Simulation summary

formula & symmetry & system & theory & remark & result \\
\hline
HfTi$_2$Si$_3$ & C2, no. 5 & - & SevenNet-0 (machine-learned potential) & - & bulk modulus K 131 GPa \\
Sc2Sb & P4/nmm & (101) surface, 7.3 Å film & r2SCAN+SOC & - & electron work function 2.48 eV \\
La$_2$Zr$_2$O$_7$ pyrochlore & - & Te incorporated on the Zr sublattice, sublattice concentration 1/8 & MS-B86bl & - & theoretical largest energy gap near the Fermi level 3.426 eV; theoretical energy separation between the highest filled and lowest empty states 3.426 eV \\
MgCd$_2$Hg$_2$O$_5$ & C2/m, no. 12 & - & vdW-DF-C09 & doubtful: it includes the strain energy of another functional's geometry & E$_f$ -1.47 eV/atom \\
Ba$_2$VPO$_7$ & Cm, no. 8 & neutral missing O atom (site 1 of 5), 33-atom cell, chemical potentials of the pure elements & DFT (PBEsol) & - & energy of formation 5.40 eV \\
Lu2CCl2 & R-3m & - & HSE06+D3 & - & electron band mass 0.51 m₀ \\
Au3Cu & R-3m & (11-20) surface, 4.3 Å film & HSE06 hybrid DFT & - & DOS within ~0.2 eV of E$_F$ 0.234 states/eV per atom \\
ScZrSe & P4/nmm, no. 129 & (110) slab, 10.7 Å thick & DFT (PBEsol) & - & DOS within ~0.2 eV of E$_F$ 0.902 states/eV per atom \\